When NbRhNi (P63/mmc) is calculated with DFT-PBEsol, the N(E) within ~0.2 eV of E$_{F}$ is 0.568 states/eV per atom, the G$_{H}$ is 81.55 GPa, the E$_{VRH}$ is 220.6 GPa, the elastic stiffness coefficient c$_{11}$ is 386.8 GPa, the elastic stiffness coefficient c$_{12}$ is 246.6 GPa and the elastic stiffness coefficient c$_{13}$ is 127.0 GPa. When Zr$_{3}$Si$_{5}$ (No. 189) is calculated with DFT-PBEsol, the N(E) within ~0.2 eV of E$_{F}$ is 0.537 states/eV per atom, the G$_{H}$ is 44.85 GPa, the E$_{VRH}$ is 121.0 GPa, the elastic stiffness coefficient c$_{11}$ is 164.9 GPa, the elastic stiffness coefficient c$_{12}$ is 126.0 GPa and the elastic stiffness coefficient c$_{13}$ is 98.17 GPa. We ran DFT-HSE06 on monoclinic ordered Rb0.5K1.5N2F (Cm) (at a pressure of 15 GPa) and found that its N(E) within ~0.2 eV of E$_{F}$ is 0.275 states/eV per atom. When Sc$_{2}$SiTe (No. 160) is calculated with DFT-HSE06, the N(E) within ~0.2 eV of E$_{F}$ is 0.141 states/eV per atom. We ran DFT-HSE06 on Mo$_{2}$GaC (No. 194) (keeping the Hf$_{2}$GaC lattice) and found that its N(E) within ~0.2 eV of E$_{F}$ is 0.647 states/eV per atom. When Ca$_{2}$AuGa$_{3}$ (No. 8) is calculated with DFT-r2SCAN, the N(E) within ~0.2 eV of E$_{F}$ is 0.395 states/eV per atom. We ran WC on LaNiAl (No. 129) and found that its N(E) within ~0.2 eV of E$_{F}$ is 0.671 states/eV per atom. We ran MS2 on LaCo$_{2}$B$_{2}$ (No. 139) ((001) in-plane biaxial strain of -2%) and found that its N(E) within ~0.2 eV of E$_{F}$ is 0.447 states/eV per atom. We ran DFT-PBEsol on HfInTe$_{2}$ (No. 166) and found that its N(E) within ~0.2 eV of E$_{F}$ is 0.543 states/eV per atom, its mean Fermi speed is 6.110 10⁵ m/s, its elastic stiffness coefficient c$_{11}$ is 48.34 GPa, its elastic stiffness coefficient c$_{12}$ is 8.74 GPa, its elastic stiffness coefficient c$_{13}$ is 15.16 GPa and its elastic stiffness coefficient c$_{33}$ is 74.86 GPa. When YAuF6 (R-3) is calculated with DFT-r2SCAN (remark: doubtful: it relaxed to a cell whose proportions differ from the given one's by over 8%), the N(E) within ~0.2 eV of E$_{F}$ is 1.128 states/eV per atom. We ran MS2 on Ru2Ni (P-3m1) (+2.4% biaxial strain in the (0001) plane) and found that its N(E) within ~0.2 eV of E$_{F}$ is 1.429 states/eV per atom, its mean Fermi speed is 3.535 10⁵ m/s, its strain energy is 27.64 meV/atom and its half-trace of the in-plane stress tensor (compression negative) is 13.96 GPa. When Mg2Sc2Au4B (I4/mmm) (on the lattice of Mg2Sc2Ir4B) is calculated with r²SCAN+SOC, the N(E) within ~0.2 eV of E$_{F}$ is 0.498 states/eV per atom.